First-principles data

- adsorbate-free monoclinic HfO2(001) surface after reconstruction, one impact of a neutral 25 eV Ar atom, normal incidence, impact parameter 1.65 Å to O (0.1 Å below the top) and 1.17 Å to another O (1.7 Å below the top), slab at 0 K, depths below the host's highest atom, negative above it: r2SCAN molecular dynamics (remark: one trajectory, not a mean) r(projectile–nearest atom) at t = 34.6 fs 1.82 angstrom, r(projectile–nearest atom) at t = 40.8 fs 2.02 angstrom, r(projectile–nearest atom) at t = 85.1 fs 2.21 angstrom, r(projectile–nearest atom) at t = 143.1 fs 2.54 angstrom, r(projectile–nearest atom) at t = 185.1 fs 3.00 angstrom, r(projectile–nearest atom) at t = 242.1 fs 3.84 angstrom
- cubic aluminum nitride (AlN) in F-43m, under [100] uniaxial tensile stress: RPBE (remark: the same calculation in r2SCAN missed its lab check; in r2SCAN an instability sets in before the peak) ideal tensile strength (first maximum of the true stress) 83.0 GPa
- amorphous La2Si2O7, reaction La-O + H2S → La-SH + H-O of one molecule with one La-O bond, at one 2.41 Å bond picked for a low transition state, with the attacked La bonded to 7 O, and the leaving O to 1 Si and 2 La at angles of 97° and 121° to the bond: transition-state theory on r2SCAN+rVV10 (remark: not checked against measurements; a learned potential made the glass; other bonds change too; may be several orders of magnitude too high; the search is unsure in glasses with a metal; the attacked bond doesn't fully break; no tunnelling or back reaction) log10 of the reaction rate per bond in s⁻¹ at 25 °C, in equilibrium with the gas at 1 bar 11.5
- S at the symmetric Σ9 (114)[1-10] tilt GB in Ir (fcc), interstitially segregated, 3.19 solute atoms per square nanometre: PBEsol + Landauer transport (remark: the same calculation in r2SCAN missed its lab check on pure metals' clean boundaries; a lower structure may exist; the solute changed the boundary's structure; may not be converged) solute-induced increase in specific grain boundary resistance 0.131 fΩ m², RA product 0.674 fΩ m², mean electron reflection probability 58.2 %, conductance per area from the Landauer formula 0.8633 ×10¹⁵ S/m²
- tetragonal strontium titanate, Zn_Ti defect, charge -1, spin 1/2, about C1 symmetry, nucleus: Sr with 12 O at 2.51 to 2.97 Å, 2.51 Å from the atom with the most spin: DFT-HSE06 (remark: this charge is never the stable one; some of the distortion may be the host's own) ⁸⁷Sr quadrupolar coupling constant CQ -21.3 MHz, EFG asymmetry (Vxx − Vyy)/Vzz 0.40, site spin magnetisation (Voronoi-cell integration) -0.004 electrons, s-orbital spin population in the atom's PAW sphere -0.003 electrons, d-projected spin magnetization within the atom's PAW sphere -0.003 electrons
- Mo-O bond breaking by HF2⁻(aq) in MoO3 modeled as a MoO2(OH)-OMoO2OH cluster, 6 additional explicit water molecules, 1 M etchant, alternative to the lowest pathway found, incoming group binds to the metal first: LC-ωPBE-D3(BJ)/SMD//B3LYP-D4 (remark: this method missed its lab check; the metal has fewer neighbors than in many solids, so may react far more easily than its film; the metal may hold too few waters; ωB97M-V's barriers on metals are below measured ones; forms with a further bridge, which can be much lower, were left out) activation free energy at 25 °C (largest rise from the reactants or any earlier minimum) 31.3 kJ mol⁻¹
- atomic tungsten adsorbed on suspended monolayer 2H-WSe2 subjected to 4% equibiaxial tension: rev-vdW-DF2 (remark: the adatom has sunk in, nearly as a split interstitial; the same atoms are lower as another defect; not checked against measurements) binding energy of the free neutral atom to the sheet (positive if bound) 3.60 eV
- β-silicon nitride, Mg_Si-Si_N complex, N sublattice position coordinated by 3 Si atoms, mean separation 1.73 Å, total spin magnetization 1 μB (charge state 0), 0 μB (charge state -1), metastable state of the 0 defect: DFT-r2SCAN (remark: it has rearranged away from the named sites) offset ΔQ of the potential energy curve minima for charge states 0 and -1 2.94 amu^½ Å, maximum atomic displacement between charge states 0 and -1 0.47 angstrom